Calculated properties

formula & space group & theory & remark & B_0 [GPa] \\
\hline
Zn5S4Se & Imm2 & Stillinger-Weber (force field) & - & 82 \\
Ce3ZrO8 & Pm-3m & PBEsol & - & 206 \\
PdNi3Ge2Si2 & Pm & PET-OMat-S (machine-learned potential) & - & 138 \\
Ga4PAs2Sb & Cm & PBE & - & 58 \\
ordered GaSe0.5S0.5 & P-6m2 & PET-OMat-S+D3(BJ) (machine-learned potential) & - & 33 \\
ordered Sn0.5Si0.5C & P63mc & PBE & - & 158 \\
Al2Ga2As3Sb & Pmm2 & PBEsol & - & 65 \\
ordered Hf0.75Zr0.25N & Imm2 & MACE-MPA-0 (machine-learned potential) & - & 260 \\
ScInAl2O6 & R3 & MACE-MPA-0 (machine-learned potential) & - & 190 \\
ordered Ge0.7Sn0.2Si0.1 & Imm2 & GFN1-xTB (tight binding) & - & 70 \\
HfGeSi4N8 & R3m & PET-OMAD-S (machine-learned potential) & - & 256 \\
LaYH6O6 & P-6 & MACE-MPA-0 (machine-learned potential) & - & 68 \\
Co5NiCu2 & P2/m & PET-OMat-S (machine-learned potential) & - & 183 \\
Hf2Ti2NbC5 & Imm2 & SevenNet-0 (machine-learned potential) & - & 264 \\
MgCdZn2O4 & Cm & PBE & - & 113 \\
Cd12S9TeSe2 & P31m & Stillinger-Weber (force field) & - & 58 \\
In6Ga6P9SbAs2 & Pm & PET-OMat-S (machine-learned potential) & - & 60 \\
ordered Ta0.5Nb0.5W6 & Cmmm & PET-OMAD-S (machine-learned potential) & - & 273 \\
CoAl7 & C2/m & PET-OMat-S (machine-learned potential) & - & 96 \\
ordered InSe0.5S0.5 & R3m & PET-OMAD-S+D3(BJ) (machine-learned potential) & - & 36 \\
Mg2GeSiO6 & R3 & MACE-MPA-0 (machine-learned potential) & - & 176 \\
Nb3MoCo8 & P-4m2 & MACE-MPA-0 (machine-learned potential) & - & 227 \\
TiMoS4 & P-6m2 & GFN1-xTB (tight binding) & doubtful: it relaxed to a cell whose proportions differ from the given one's by over 8% & 55 \\
zinc-blende Si0.5Ge0.5 & - & PBE & - & 75 \\
Ga4AlIn3Sb8 & R3m & SevenNet-l3i5 (machine-learned potential) & - & 33 \\
ordered Cd0.5Hg0.5Se & P-4m2 & WC & - & 54 \\
ordered CdS0.5Se0.5 & P3m1 & PET-OMat-S+D3(BJ) (machine-learned potential) & - & 53 \\
Li2CuVS4 & P-42m & PET-OMAD-S (machine-learned potential) & - & 18 \\
ordered Sc0.6Al0.4N & C2/m & PET-MAD-S 1.6 (machine-learned potential) & - & 212 \\
InAlS3 & R3c & PBEsol & - & 88 \\
SrCa2La & P4/mmm & PBE & - & 22 \\
ordered Mg0.5Zn0.5Br2 & C2/m & PBE+D3(BJ) & - & 21 \\